First-principles data

Ag2CdSeSiTe3 [Cm, monoclinic], neutral Si vacancy (V_Si), 32 atoms per supercell / r2SCAN / average nearest-neighbor outward relaxation at the defect site -0.206 Å / greatest distance moved by any host atom 0.351 Å
AsBi2Ti6 [P31m, trigonal], neutral antisite As on the Bi sublattice (As_Bi), 27 atoms per supercell / r2SCAN / average nearest-neighbor outward relaxation at the defect site -0.156 Å / greatest distance moved by any host atom 0.186 Å
CaN2Zr [R-3m, rhombohedral], neutral N vacancy (V_N), 28 atoms per supercell / r2SCAN / average nearest-neighbor outward relaxation at the defect site 0.083 Å / greatest distance moved by any host atom 0.123 Å
Al2Ti [I4_1/amd, tetragonal], neutral Al vacancy (V_Al) (next to 8 Al and 4 Ti), 24 atoms per supercell / r2SCAN / average nearest-neighbor outward relaxation at the defect site -0.005 Å / greatest distance moved by any host atom 0.068 Å